hexagonal Li2Sb (space group P-62c), r2SCAN structure by DFT (r2SCAN) → ballistic conductance per area (across the (0001) plane) 0.243 ×10¹⁵ S/m², ballistic conductance per area (across the (10-10) plane) 0.0361 ×10¹⁵ S/m², ballistic conductance per area (across the (11-20) plane) 0.0370 ×10¹⁵ S/m², ballistic conductance per area (across the (10-11) plane) 0.181 ×10¹⁵ S/m²
heavily doped Ge (Fd-3m) with P substituting for 1.85% of the host atoms (8.1×10²⁰ cm⁻³), periodic array of neutral dopants, at the undoped r2SCAN lattice, no spin-orbit coupling, conduction band edge taken at L by TASK on r2SCAN geometries (remark: not checked against measurements) → shift on doping of the lowest level into which the conduction band edge splits -0.157 eV, spectral weight of the lowest level into which the conduction band edge splits 88 %, shift on doping of the second-lowest level into which the conduction band edge splits 0.444 eV, spectral weight of the second-lowest level into which the conduction band edge splits 10 %
(3 NH2 + 1 NH3) per 4 top Al atoms on AlN(0001), reaction N-H* + Ru(EtCp)(dmpd) → N-Ru(EtCp)* + Hdmpd (Ru(EtCp)(dmpd) = (2,4-dimethylpentadienyl)(ethylcyclopentadienyl)ruthenium), 1.00 nm² cell by rev-vdW-DF2//r2SCAN+rVV10 (remark: r2SCAN+rVV10 missed its lab check on barriers; a higher saddle may lie on the way; crowded by its periodic images; the polar slab has an unscreened field) → activation barrier (from the adsorbed state) 2.64 eV, transition-state energy (relative to the separated reactants) 1.95 eV
an isolated pair of neutral Ca and Hg atoms, lowest electronic state found, relative to the separate atoms by scalar-relativistic ωB97M-V (remark: not checked against measurements) → interaction energy (0.7 Å apart) 719.1 eV, interaction energy (0.8 Å apart) 429.8 eV, interaction energy (0.9 Å apart) 266.9 eV, interaction energy (1 Å apart) 171.7 eV, interaction energy (1.1 Å apart) 113.4 eV, interaction energy (1.2 Å apart) 76.31 eV
amorphous In-Ga-Zn-O (In:Ga:Zn = 2:2:1), O atom (neighbours Ga at 1.87 Å (which has 4 O), Ga at 1.95 Å (5 O), In at 2.16 Å (5 O), Zn at 2.24 Å (6 O)), defect-free, quenched sample 3 by DFT (r2SCAN) (remark: not checked against measurements; a learned potential made the glass) → initial-state O 1s binding-energy shift (relative to its element's mean in the defect-free film) 0.44 eV
the gas-phase dissociative electron attachment e⁻ + WO2(NH2)2 → WO(NH2)2⁻ + O by CCSD(T)//ωB97X-D3(BJ) (remark: not checked against measurements) → thermochemical threshold energy at 0 K 6.55 eV
amorphous In-Ga-Zn-O (In:Ga:Zn = 2:1:1), Ga atom (bonded to 6 O; to 5 O without the defect; 2.83 Å from the defect) at interstitial H (charge +1; as a hydroxyl; nearest metals In at 2.6 Å, In at 2.8 Å, Ga at 2.8 Å, In at 2.9 Å and Ga at 3.1 Å) by HSE06 on r2SCAN geometries (remark: such values missed their lab check; a learned potential made the glass; the sign means little, as η is near 1) → quadrupole coupling C_Q of ⁷¹Ga -4.3 MHz
the Σ3 (77-5)/(-1 -1 11)[1-10] asymmetric tilt grain boundary in fcc Au by LAK + Landauer transport (remark: the same calculation in r2SCAN missed its lab check) → specific resistance 0.199 fΩ m², mean electron reflection probability (incident from the (77-5) grain) 13.8 %, mean electron reflection probability (incident from the (-1 -1 11) grain) 15.6 %, Landauer conductance per area 0.7382 ×10¹⁵ S/m²
amorphous InGaZnO4 quenched at 3 K/ps, Zn atom (bonded to 4 O; 3.17 Å from the defect) at an O vacancy (charge +2; the missing O was bonded to 2 Ga and 1 Zn; nearest metals Ga at 1.9 Å, Ga at 2.0 Å, Zn at 2.7 Å, Zn at 2.8 Å and Zn at 3.2 Å) by HSE06 on r2SCAN geometries (remark: such values missed their lab check; a learned potential made the glass) → quadrupole coupling C_Q of ⁶⁷Zn -18.9 MHz
cubic GaP (space group F-43m), 90-degree Shockley partial, Burgers vector 1/6⟨112⟩, line along ⟨110⟩, glide plane (111), core structure: glide set, with the single-period reconstruction, dipole array with cores 19 Å apart by DFT (r2SCAN) (remark: not checked against measurements; the cell has little or no gap, so it may not be converged) → smallest bond angle (at the Ga core) 96 degrees, largest bond angle (at the Ga core) 136 degrees
interstitial H in amorphous In-Ga-Zn oxide (In:Ga:Zn = 1:4:1), charge -1, with H bonded to In at 1.86 Å, In at 1.99 Å, and 2.59 Å from the nearest O by DFT (r2SCAN) (remark: a learned potential made the glass; this method's wavenumbers just missed their lab check) → highest harmonic wavenumber of H 1422 cm-1, Bader charge of H -0.45 e
the gas-phase dissociative ionization e⁻ + Mo(CO)2(NO) → Mo(CO)2 + NO⁺ + 2 e⁻ by ωB97M-V//ωB97X-D3(BJ) (remark: not checked against measurements; a ground state's spin is unsure) → thermochemical threshold energy at 0 K 11.79 eV
hexagonal Ru (space group P63/mmc), migration of the P interstitial, in the fastest direction, along [001], under 1 bar each of PH3 and H2, as if the solution stayed dilute and no compound formed by r2SCAN + harmonic transition-state theory (remark: not checked against measurements; the small cell strains the interstitial, raising its energy; the small cell strains the saddle, raising its energy) → log10 of the permeability in atoms/(m s) (100 °C) -34.6, log10 of the permeability in atoms/(m s) (400 °C) -9.1, log10 of the permeability in atoms/(m s) (800 °C) 2.9
amorphous In-Ga-Zn-O (In:Ga:Zn = 1:3:2), In atom (bonded to 4 O and 2 H; to 5 O without the defect; 1.83 Å from the defect) at an O vacancy holding two H (charge 0; as two H on metals; the missing O was bonded to 2 In and 1 Ga; nearest metals In at 1.8 Å, Ga at 1.8 Å, In at 2.3 Å, Ga at 3.1 Å and Ga at 3.2 Å) by DFT (r2SCAN) (remark: not checked against measurements; a learned potential made the glass; with the core hole its sign may differ) → initial-state In 1s binding-energy shift (relative to its element's mean in the defect-free film) 0.33 eV, initial-state In 1s binding-energy shift (relative to the same atom without the defect) 0.41 eV
wurtzite ZnO (space group P63mc), Fe_Zn defect, charge +1, spin 5/2, about C3v symmetry, nucleus: O with 4 Zn at 1.96 to 2.00 Å, 3.21 Å from the atom with the most spin by hybrid DFT (HSE06) → principal ¹⁷O hyperfine value (smallest in size) -0.04 MHz, principal ¹⁷O hyperfine value (middle in size) 0.76 MHz, principal ¹⁷O hyperfine value (largest in size) 0.76 MHz, core-polarization part of the isotropic ¹⁷O hyperfine coupling -0.02 MHz
O3 adsorbed on fluorinated β-Ga2O3(010), with 2.9 terminal F and 8.7 bridging F per nm², coverage 0.73 per nm², intact by HSE06-D3//r2SCAN+rVV10 (remark: not checked against measurements; the surface is metastable, as it has a lower form) → adsorption energy (negative if bound) -0.60 eV
amorphous Y2Si2O7, reaction Y-O + H2O → Y-OH + H-O of one molecule with one Y-O bond, at one 2.19 Å bond picked as typical, with the attacked Y bonded to 7 O, and the leaving O to 1 Si and 2 Y at angles of 108° and 141° to the bond by transition-state theory on r2SCAN+rVV10 (remark: not checked against measurements; a learned potential made the glass; other bonds change too; may be several orders of magnitude too high; the search is unsure in glasses with a metal; the attacked bond doesn't fully break; no tunnelling or back reaction) → log10 of the rate constant in s⁻¹ (once the molecule is beside the bond, 25 °C) 8.6, log10 of the rate per bond in s⁻¹ (in equilibrium with the gas at 1 bar, 25 °C) -5.8
bond scission in adsorbed CNH2 yielding CNH* + H* on the Ni/Si termination of NiSi(010) (Miller indices for b < a < c) by harmonic transition-state theory on r2SCAN+rVV10//rev-vdW-DF2 (remark: the same calculation in rev-vdW-DF2 missed its lab check on barriers) → log10 of the forward rate constant in s⁻¹ (200 °C) 2.8, log10 of the forward rate constant in s⁻¹ (300 °C) 4.6, log10 of the forward rate constant in s⁻¹ (400 °C) 6.0, log10 of the backward rate constant in s⁻¹ (300 °C, per site at unit coverages) 4.0
t-HfO2:Sr (P42/nmc) with 3.12% Sr on the cation sublattice and 1.56% charge-compensating V_O on the O sublattice, stress-free, one quasi-random Hf31SrO63 cell by r2SCAN+rVV10 (remark: not checked against measurements; the tetragonal cell is distorted, and is tetragonal only on average; the atoms moved further after the cell was relaxed, which leaves some stress) → shortest edge of the pseudocubic cell 5.072 Å, middle edge of the pseudocubic cell 5.084 Å, longest edge of the pseudocubic cell 5.181 Å
cleavage of the In(NH2)2–H bond in gas-phase InH(NH2)2 by B2GP-PLYP-D3(BJ)//ωB97X-D3(BJ) (remark: not checked against measurements) → bond dissociation energy at 0 K 2.94 eV
N-incorporated SiO2 on 4H-SiC(11-20), N atom (bonded to 3 Si at 1.73 to 1.89 Å; 1.9 Å from the defect's centre; 0.9 Å into the 4H-SiC from the interface) at a Si dangling bond (backed by two C and one N) (charge -1; 0.4 Å into the 4H-SiC from the interface) in a stack by PBEsol ΔSCF on HSE06 geometries (remark: atoms' shifts narrowly missed their lab check; one small model of the interface) → core-level N 1s binding-energy shift (relative to the same atom without the defect) -1.10 eV, initial-state part of the N 1s shift (relative to the same atom without the defect) -0.97 eV, final-state (screening) part of the N 1s shift (relative to the same atom without the defect) -0.13 eV
gaseous AsOBr3, name: tribromooxoarsenic by PBE0-D3(BJ)//ωB97X-D3(BJ) (remark: not checked against measurements) → vertical ionization energy 10.62 eV, adiabatic ionization energy 10.03 eV, vertical electron affinity 2.10 eV, adiabatic electron affinity 3.21 eV, anion vertical detachment energy 3.97 eV
Rh(CO)2* → Rh(CO)* + CO* over the Si-terminated (011) facet of RhSi (MnP-type structure, b < a < c) by harmonic transition-state theory on RPBE//rev-vdW-DF2 → log10 of the forward rate constant in s⁻¹ (200 °C) 5.1, log10 of the forward rate constant in s⁻¹ (300 °C) 6.4, log10 of the forward rate constant in s⁻¹ (400 °C) 7.3, log10 of the backward rate constant in s⁻¹ (300 °C, per site at unit coverages) 12.2
hexagonal MoC (space group P-6m2), Co_Mo defect by DFT (r2SCAN) (remark: not checked against measurements) → solution energy (against bulk Co and bulk Mo) 2.75 eV
O on N's site in a stack of monoclinic HfO2(010) between TiN(001) electrodes with 7.5 more O per nm², in the electrode's outer plane at interface 1, at a site bonded to 5 Ti, 9.4×10¹³ per cm² by DFT-PBEsol (remark: one site in one model; only its sign was checked against measurements) → shift of the electron barrier (positive if the effective work function rises) 0.00 eV
Si(100)-(2×1), with one OH and one H on each dimer, and every OH on the same side of the row, band of the symmetric Mo-O stretch of O bonded to Mo (one mode per cell) at the reacting site after the step O-H* + MoO2Cl2 → O-MoO2Cl* + HCl, 1.2 nm² cell by rev-vdW-DF2 (remark: the product may have lower forms) → mean length of the stretching bonds 1.701 Å
alpha-quartz SiO2 (space group P3221), V_O defect, net spin 1 μB at charge +1 and 0 μB at charge 0, in a metastable form at charge 0 by DD-r2SCAN (remark: one charge is never the lowest (negative U); such values missed their lab check) → relaxation energy (charge +1, from the geometry of charge 0) 1.61 eV, Huang Rhys factor (charge +1, from the geometry of charge 0) 32, effective phonon energy (charge +1, along the +1/0 configuration coordinate) 43 meV, relaxation energy (charge 0, from the geometry of charge +1) 1.59 eV, Huang Rhys factor (charge 0, from the geometry of charge +1) 31, effective phonon energy (charge 0, along the +1/0 configuration coordinate) 45 meV
(Nd, Ta) co-doped rutile TiO2 with 1 Nd and 1 Ta on Ti sites in 8 formula units, lowest arrangement found, stress-free, space group P1, the ideal rutile cell's axes a ≤ b by DFT (LDA) (remark: not checked against measurements; functionals give different forms of the rutile cell; undoped rutile TiO2 comes out much too soft; includes local shifts around the defects) → mean polar displacement of Ti along a 0.079 Å, mean polar displacement of Ti along b 0.024 Å, mean polar displacement of Ti along c 0.015 Å
loss of one H atom from adsorbed CH2CH to the surface, forming C2H2* and H*, on Si-terminated NiSi2(111) by harmonic transition-state theory on r2SCAN+rVV10//rev-vdW-DF2 (remark: the same calculation in rev-vdW-DF2 missed its lab check on barriers) → log10 of the forward rate constant in s⁻¹ (200 °C) -2.2, log10 of the forward rate constant in s⁻¹ (300 °C) 0.3, log10 of the forward rate constant in s⁻¹ (400 °C) 2.0, log10 of the backward rate constant in s⁻¹ (300 °C, per site at unit coverages) 3.3
B at a Σ = 11 (332)[1-10] symmetric tilt GB in body-centred cubic Mo, most stable interstitial site, one solute atom per 0.93 nm² by DFT (r2SCAN) (remark: this method missed its lab check) → segregation energy from an interstitial site in bulk Mo (negative if bound) -2.35 eV
tetragonal P42/nmc ZrO2 with Lu and Ta substituting 6.25% and 6.25% of the cations, respectively, stress-free, one quasi-random Zr28Lu2Ta2O64 cell by r2SCAN+rVV10 → effective coordination number of O 3.2, mean bond length of O 2.145 Å
heavily doped Ge (Fd-3m) with Ga substituting for 0.781% of the host atoms (3.4×10²⁰ cm⁻³), periodic array of neutral dopants, at the undoped r2SCAN lattice, no spin-orbit coupling, conduction band edge taken at L by DFT (r2SCAN) (remark: the same calculation in HSE06 missed its lab check) → rise of the absorption edge (undoped host with as many holes in rigid bands) 0.421 eV, optical effective mass (undoped host with as many holes in rigid bands) 0.267 m_e, unscreened plasma energy (undoped host with as many holes in rigid bands) 1.33 eV